Compound, Space group, Functional, Result
CaFe(SO4)2, C2/m, r2SCAN+U, energy above hull (E_hull) 59 meV atom⁻¹; density 3.14 g/cm^3
PtAg5Zn6, Immm, r2SCAN meta-GGA, worst-axis resistivity scaling figure of merit ρ0 × λ 12.8 ×10⁻¹⁶ Ω m²
YCo2Si2, I4/mmm, r2SCAN meta-GGA, electric field gradient Vzz at Y -2.30 ×10²¹ V/m²; η of the EFG at Y 0.00; electric field gradient Vzz at Co -3.83 ×10²¹ V/m²; η of the EFG at Co 0.00; magnitude of e²qQ/h at the Co site 38.9 MHz; highest pure quadrupole resonance frequency of cobalt 8.34 MHz
lanthanum copper oxytelluride, P4/nmm, r2SCAN meta-GGA, electric field gradient Vzz at La 10.5 ×10²¹ V/m²; η of the EFG at La 0.00; magnitude of e²qQ/h at the La site 52.5 MHz; highest pure quadrupole resonance frequency of lanthanum 11.2 MHz; electric field gradient Vzz at Cu -0.50 ×10²¹ V/m²; η of the EFG at Cu 0.00
TaNb2Mo2, Cmcm, r2SCAN meta-GGA, bulk modulus B 217 GPa
Pd4SnSb, C2/m, r2SCAN meta-GGA, density of states at the Fermi level with spin-orbit coupling 0.44 per eV per atom
Zr6Au16Al7, Fm-3m, r2SCAN meta-GGA, atomic volume 17.7 Å3/atom
Y2GaAl3, Pmm2, r2SCAN meta-GGA, atomic volume 20.8 Å3/atom
Sr2MnCrO6, Fm-3m, r2SCAN+U, Sr 4d PDOS at EF (states/eV/Sr atom) 0.027; Mn 3d PDOS at EF (states/eV/Mn atom) 0.017; Cr 3d PDOS at EF (states/eV/Cr atom) 0.88; O 2p PDOS at EF (states/eV/O atom) 0.15
LiAm(CO3)2, C2/c, r2SCAN meta-GGA, Am atomic magnetic moment μ(Am) 5.60 μ_B
K3Pr2DyS6, C2/m, r2SCAN+rVV10, Bader partial charge averaged over K sites 0.81 e; Bader partial charge averaged over Pr sites 1.97 e; Bader partial charge averaged over Dy sites 1.97 e; Bader partial charge averaged over S sites -1.39 e
YCo2GeN, Cmcm, r2SCAN meta-GGA, electric field gradient Vzz at Ge -3.12 ×10²¹ V/m²; η of the EFG at Ge 0.96; magnitude of e²qQ/h at the Ge site 14.8 MHz; highest pure quadrupole resonance frequency of germanium 2.27 MHz; electric field gradient Vzz at N 0.47 ×10²¹ V/m²; η of the EFG at N 0.85